Computed values

With DFT (PBEsol), we obtain for Mg4Rh3Ni (R-3m) a density of states within about 0.2 eV of the Fermi level of 0.510 states/eV per atom, a shear modulus (Hill average) of 60.18 GPa, a Young's modulus (Hill average) of 154.8 GPa, an elastic constant C11 of 215.1 GPa, an elastic constant C12 of 80.22 GPa and an elastic constant C13 of 65.59 GPa.

Calculations on Ti3S2Se3Te (P3m1) (+5.4% shear strain between [11-20] and [1-100]) with MS-PBEl yield a density of states within about 0.2 eV of the Fermi level of 0.294 states/eV per atom.

Calculations on PdCd (P4/mmm) with LDA (VWN) yield a density of states within about 0.2 eV of the Fermi level of 0.265 states/eV per atom, a mean Fermi velocity of 10.41 10⁵ m/s, a Drude plasma energy (mean over directions) of 6.962 eV, a Drude plasma energy (in the basal plane) of 6.111 eV, a Drude plasma energy (along c) of 8.410 eV and a resistivity times mean free path, ρλ (mean over directions) of 11.78 10⁻¹⁶ Ω m².

Calculations on YPt3P (P4mm) with WC yield a density of states within about 0.2 eV of the Fermi level of 0.458 states/eV per atom.

Calculations on InGaNSb (R3m) with DFT (PBEsol) yield a density of states within about 0.2 eV of the Fermi level of 0.374 states/eV per atom.

With HISS, we obtain for NbCr2Si (Ama2) a density of states within about 0.2 eV of the Fermi level of 0.388 states/eV per atom.

Calculations on Zr2Cd3 (P4/nmm) (on the lattice of Zr2Au3) with DFT (r2SCAN) yield a density of states within about 0.2 eV of the Fermi level of 0.992 states/eV per atom.

With r2SCAN+SOC, we obtain for SrIn4AgPd2 (Immm) a density of states within about 0.2 eV of the Fermi level of 0.369 states/eV per atom.

Calculations on Sn2C3Si3 (R3m) with hybrid DFT (HSE06) yield a density of states within about 0.2 eV of the Fermi level of 0.193 states/eV per atom.

With DFT (PBEsol), we obtain for CdScS2 (R-3m) (on the lattice of MgScS2) a density of states within about 0.2 eV of the Fermi level of 0.589 states/eV per atom, a mean Fermi velocity of 2.991 10⁵ m/s, a Drude plasma energy (mean over directions) of 3.138 eV, a Drude plasma energy (in the basal plane) of 3.174 eV, a Drude plasma energy (along c) of 3.066 eV and a resistivity times mean free path, ρλ (mean over directions) of 16.96 10⁻¹⁶ Ω m².

Calculations on LaYAuZn (F-43m) with DFT (PBEsol) yield a density of states within about 0.2 eV of the Fermi level of 0.862 states/eV per atom, a mean Fermi velocity of 3.957 10⁵ m/s, a shear modulus (Hill average) of 23.65 GPa, a Young's modulus (Hill average) of 63.84 GPa, an elastic constant C11 of 95.11 GPa and an elastic constant C12 of 58.55 GPa.

With DFT (PBEsol), we obtain for HfZn5 (Cmmm) a density of states within about 0.2 eV of the Fermi level of 0.342 states/eV per atom, a shear modulus (Hill average) of 54.98 GPa, a Young's modulus (Hill average) of 140.8 GPa, a Poisson's ratio (Hill average) of 0.281, a longitudinal speed of sound in a polycrystal of 4.414 km/s and a transverse speed of sound in a polycrystal of 2.437 km/s.